Computed values

ordered Ga$_{0.5}$Al$_{0.5}$As [P1], point defect Te$_{\mathrm{As}}$ (site 1 of 6), 1 out of 12; r2SCAN meta-GGA; theoretical widest gap near the Fermi level 1.262 eV; theoretical gap between filled and empty levels 0.000 eV
ZnRh$_{2}$Ta [I4/mmm], point defect Pt$_{\mathrm{Rh}}$, 1 out of 16; r2SCAN+SOC; substitution energy -0.05 eV
ordered RhGa$_{0.25}$Al$_{0.75}$ [P4/mmm]; MS-PBEl; density of states within about 0.4 eV of the Fermi level 0.333 states/eV per atom
CrW (001) [Imma], 17.0 Å thick; HISS+SOC; work function 5.07 eV
Zr3C2 [R-3m], neutral H interstitial, 35-atom cell; r2SCAN meta-GGA; density of states within about 0.4 eV of the Fermi level 0.489 states/eV per atom
ScMg$_{4}$Se$_{5}$ (001) [I4/mmm], 13.7 Å thick; r2SCAN meta-GGA; surface energy 0.40 J/m2
CoHfO₈Sr₄ [Cmmm], neutral vacant O site (VO) (next to 1 Co), 28-atom cell; HISS (remark: doubtful); theoretical widest gap near the Fermi level 2.777 eV
ordered In$_{0.5}$Ga$_{0.5}$S (100) [P2$_{1}$/m], 12.7 Å thick; DFT (PBEsol); surface energy 0.11 J/m2